Calculated properties

We ran RPBE//rev-vdW-DF2 on the W(110) surface with a cyclopentadienyl adlayer (1.14 nm² cell) (remark: not checked against measurements; lies above a mixture of thinner and denser layers in rev-vdW-DF2) and found that its mean formation energy per adsorbate (2.6 per nm², against CH4(g) and H2(g)) is 5.54 eV.
When an O atom (bonded to 2 In and 1 Ga at 1.79 to 2.12 Å) in InGaZnO4 (amorphous, low density, 5.24 g/cm³) (defect-free, quenched sample 3) is calculated with r2SCAN (remark: such values missed their lab check; a learned potential made the glass), the quadrupole coupling C_Q of ¹⁷O is 5.09 MHz and the field-gradient asymmetry η is 0.32.
When a Ga atom (bonded to 4 O; 3.35 Å from the defect) at an O vacancy holding one H (charge +1; as H on metal; the missing O was bonded to 2 In and 2 Ga; nearest metals Ga at 2.0 Å, In at 2.1 Å, Ga at 2.3 Å, In at 2.7 Å and Ga at 3.3 Å) in amorphous In-Ga oxide (In:Ga = 3:1) is calculated with LAK on r²SCAN geometries (remark: such values missed their lab check; a learned potential made the glass; the sign means little, as η is near 1), the quadrupole coupling C_Q of ⁷¹Ga is -11.9 MHz.
When the reaction O(surface) + 2 HF(g) → 2 F(surface) + H2O(g) on initially bare m-ZrO2(-111) at an oxygen replacement density of 5.3 nm⁻², with 2 F taking the place of each O (1.33 nm² cell) is calculated with rev-vdW-DF2//r²SCAN+rVV10 (remark: not checked against measurements), the mean reaction energy (from zero up to this coverage) is -1.80 eV and the mean reaction energy (from 3.0 per nm² up to this coverage) is -1.43 eV.
When a (335) slab of NiSi2 (fluorite structure, unreconstructed, terrace ending in a whole Si-Ni-Si layer, vicinal to (111), third lowest-energy edge termination in PBEsol at midway chemical potentials, whose least coordinated atom is Ni with 4 neighbours, with 1 fewer Si atom per period than the crystal and its terraces would have) is calculated with RPBE on rescaled PBEsol geometries (remark: not checked against measurements), the work function is 4.4 eV.
We ran a collision-limit estimate on ωB97M(2)//PBE0-D3(BJ) on the gas-phase reaction Ni(acac)2 → Ni(acac) + acac (acac: acetylacetonato) (remark: not checked against measurements; a ground state's spin is unsure) and found that its log10 of an upper bound on the high-pressure rate constant in s⁻¹ (200 °C) is -19.4, its log10 of an upper bound on the high-pressure rate constant in s⁻¹ (300 °C) is -12.2 and its log10 of an upper bound on the high-pressure rate constant in s⁻¹ (400 °C) is -7.1.
When a freestanding 1.11 nm (111) film of Ir (space group Fm-3m, cubic) (5 atomic layers, with 7.8 N atoms/nm² adsorbed in an ordered layer on the top face) is calculated with r2SCAN (remark: not checked against measurements; the adsorbed layer is unstable against desorbing as molecules), the adsorption energy per N atom (against ½ N2, negative if bound, without zero-point energy) is 0.24 eV.
We ran HSE06 on a Bi-for-Ga substitution (Bi_Ga) in cubic GaAs (remark: unreliable, as a larger cell changes the relaxation energy greatly) and found that its mean phonon energy (hole capture at charge 0) is 19 meV.
When the reaction Mo(N(CH3)2)4* → Mo(CH3NCH2)(N(CH3)2)3* + H* on Mo(110) precovered with 11.4 O per nm² (1.75 nm² cell) is calculated with optB88-vdW//rev-vdW-DF2 (remark: the same calculation in rev-vdW-DF2 missed its lab check on clean surfaces' barriers; the layer has a lower arrangement that the search missed; any barrier to entering the layer is left out), the energy of the transition state relative to the gas-phase reactant is -1.81 eV.
We ran B3LYP-D4/C-PCM with no outer waters on aqueous [Sc(C4H4O6)(H2O)4]⁺ (pentagonal bipyramidal, singlet, ligand bound by 1 alcohol OH and 2 carboxyl O, protonated at alcohol O and coordinated alcohol O; ligand, in any protonation state: L-tartrate) and found that its shortest bond length from Sc to the ligand's carboxyl O is 2.052 Å, its longest bond length from Sc to the ligand's carboxyl O is 2.126 Å, its bond length from Sc to the ligand's alcohol OH is 2.281 Å, its shortest bond length from Sc to water is 2.182 Å and its longest bond length from Sc to water is 2.221 Å.
We ran rev-vdW-DF2//r²SCAN+rVV10 on the reaction N-H* + HfCl4 → N-HfCl3* + HCl at a full inhibitor layer of benzoic acid (bound by PhCOOH + NH2* → C7H5O2* + NH3; 4.3 per nm²) on amorphous Si3N4 with 4.3 NH2 and 4.3 NH per nm² (1.16 nm² cell) (remark: not checked against measurements; from a constrained structure, not a true saddle; its edge-sharing tetrahedra may be unusually reactive; one patch of a glass that a learned potential made; the slab has a lower form) and found that its transition-state energy (relative to the separated reactants) is 3.01 eV, its activation barrier (from the adsorbed state) is 3.34 eV and its shift of the transition-state energy by the inhibitor (inhibited less uninhibited surface, each at its best site) is 4.08 eV.
When 4H-SiC:As (P63mc, [As] = 3.0×10²¹ cm⁻³, 6.25% of Si sites) (periodic array of neutral dopants, site beside 4 C (quasi-cubic), at the undoped r2SCAN lattice, site symmetry 3m, no spin-orbit coupling) is calculated with TASK on r²SCAN geometries (remark: not checked against measurements; another form is close in energy, and other methods may prefer it), the shift of the valence band edge on doping (aligned at the host's cores) is -0.089 eV, the spectral weight kept by the valence band edge is 97 %, the share of the valence band edge on As is 0.8 %, the shift of the conduction band edge on doping (aligned at the host's cores) is -0.191 eV, the spectral weight kept by the conduction band edge is 98 % and the share of the conduction band edge on As is 9.7 %.
We ran rev-vdW-DF2 on Pt in place of one Cu atom in the top plane of the Cu(110) surface and found that its height of Pt above the clean surface's top atoms is 0.07 Å, its displacement of Pt from the lattice site is 0.07 Å, its distance from Pt to the nearest Cu is 2.55 Å, its Bader charge of Pt is -0.56 e and its largest displacement of a host atom is 0.04 Å.
We ran r2SCAN on an O atom (neighbours Zn at 1.95 Å (which has 4 O), Zn at 1.98 Å (4 O), Zn at 1.99 Å (3 O), Zn at 2.00 Å (4 O); 2.34 Å from the defect) at an O vacancy (charge 0; the missing O was bonded to 1 In and 3 Zn; nearest metals In at 1.5 Å, Zn at 1.8 Å, Zn at 1.9 Å, Zn at 2.6 Å and Zn at 3.0 Å) in amorphous In-Ga-Zn oxide (In:Ga:Zn = 5:1:6) (remark: not checked against measurements; a learned potential made the glass; with the core hole its sign may differ) and found that its initial-state O 1s binding-energy shift (relative to its element's mean in the defect-free film) is 0.47 eV and its initial-state O 1s binding-energy shift (relative to the same atom without the defect) is 0.42 eV.
We ran r2SCAN on W at the (10-12)[1-210] symmetric tilt grain boundary in hcp Ru (substituting for Ru, 2.92 solute atoms per nm²) and found that its shortest W-Ru distance is 2.59 Å, its Bader charge of the W solute is 0.88 e and its expansion normal to the boundary, relative to the clean one is 0.02 Å.
When the reaction GaCl(g) + H* → GaHCl* (insertion in a surface bond) at a surface Ga atom on H-covered GaN(0001) (H on three top atoms in four, 1.05 nm² cell) is calculated with r²SCAN+rVV10, the zero-point correction to the activation barrier (from the adsorbed state) is -0.02 eV, the zero-point correction to the transition-state energy (relative to the separated reactants) is 0.01 eV, the zero-point correction to the adsorption energy before reaction is 0.03 eV and the zero-point correction to the reaction energy (from the separated reactants to the product) is 0.04 eV.